{"compound": "ScAlO3 perovskite", "space_group": "Pnma", "method": "r2SCAN0", "shear modulus (isotropic average) [GPa]": 141, "polycrystalline elastic modulus E [GPa]": 355, "ν (polycrystalline)": 0.256, "C11 [GPa]": 490, "C12 [GPa]": 168, "C13 [GPa]": 147, "experimental value": "shear modulus 140 GPa (perovskite, isotropic aggregate)"}
{"compound": "Sn2Ga2S5", "space_group": "Pna2_1, No. 33", "system": "on the r2SCAN structure", "method": "HISS", "computed minimum direct band gap [eV]": 2.64}